CaMgNi3O8 (Cm) by vdW-DF-cx (remark: doubtful: it includes the strain energy of another functional's geometry) => energy of mixing from Ca2Ni3O8 and Mg2Ni3O8 in the C2/m structure 13.77 meV/atom
(010) AuKSe surface (No. 63), 16.3 Å film by optPBE-vdW (remark: doubtful: it includes the strain energy of another functional's geometry) => surface energy 0.30 J/m2
calcium iridate (CaIrO3) (No. 182), S_{O} defect, 1 in 18 by BLYP => density of states within about 0.4 eV of the Fermi level 0.424 states/eV per atom
(11-20) Zn2Au4YMg surface (No. 166), 4.5 Å film by r²SCAN => surface energy 1.00 J/m2
TiDyGe, (001) surface slab, about 8 Å thick, with Sc for the outermost Dy by r²SCAN => net moment 0.26 μB/atom
Al3Ni2IrY3 (No. 157), Ni_{Y}⁰ defect, 27-atom cell, from the pure elements by r²SCAN => defect formation energy 2.36 eV
ytterbium trifluoride (YbF3), (010) surface slab, about 10 Å thick by N12 (remark: 4f levels left out) => electron affinity 2.11 eV
rubidium calcium chloride (RbCaCl3) (No. 127), (100) face, 11.1 Å film by LDA => electron affinity 2.69 eV
Sc6C2PSe3 (No. 2), V_{C}⁰ defect, 36-atom cell by PBEsol => density of states within about 0.4 eV of the Fermi level 0.302 states/eV per atom
MnFeAl2 (Fm-3m), (110) surface, 6.1 Å film by PBEsol => work function 4.79 eV
Sn3NiPt2La3 (No. 189) by PBEsol => energy of formation -0.98 eV/atom
(10-11) GeSi5 surface (No. 155), 11.1 Å film, hydrogen-capped by HSE06 => electron affinity 3.22 eV
Zr6Ba2O13 (No. 12) by r²SCAN => density of states within about 0.4 eV of the Fermi level 0.153 states/eV per atom
ordered Sn0.6Ge0.4S0.4Se1.6 (No. 164), Cl_{S} defect, 1 in 6 by HSE06+D3(BJ) => density of states within about 0.4 eV of the Fermi level 0.112 states/eV per atom
(100) Cu5Ag2 surface (No. 139), 6.9 Å film by MGGAC (remark: doubtful) => density of states within about 0.2 eV of the Fermi level 0.274 states/eV per atom
(11-20) 3R-calcium digermanide surface, 9.9 Å film by rMS-RPBEl => density of states within about 0.2 eV of the Fermi level 0.528 states/eV per atom
In2B2PAs3 (No. 8), V_{B}⁰ defect (site 1 of 2), 32-atom cell by HSE06 => calculated gap between filled and empty levels 0.000 eV
AlB2-type ZrB2 (P6/mmm), Ga substituting for B, 1 in 16 by HSE06 => substitution energy 2.92 eV
magnesium silicide (Mg2Si) (No. 189), Al_{Si} defect (site 2 of 2), 1 in 18 by PBEsol => substitution energy 0.63 eV
Ga2BaSi2 (No. 63), V_{Ga}⁰ defect, 30-atom cell by PBEsol => density of states within about 0.4 eV of the Fermi level 0.270 states/eV per atom
Ti4Si3Ge (P2/m), neutral Ti-on-Si antisite (site 3 of 3), 32-atom cell by HISS => density of states within about 0.4 eV of the Fermi level 0.376 states/eV per atom
Ti2Cr (I4/mmm) by PBEsol => energy of formation 0.05 eV/atom
(11-20) AuBa2P surface (No. 166), 18.5 Å film by mBEEF (remark: doubtful: it includes the strain energy of another functional's geometry) => surface energy 0.57 J/m2
PtSeTe (P3m1), neutral Pt vacancy (site 3 of 5), 45-atom cell, from the pure elements by HSE06+D3(BJ) (remark: doubtful: it includes the strain energy of another functional's geometry) => defect formation energy 2.96 eV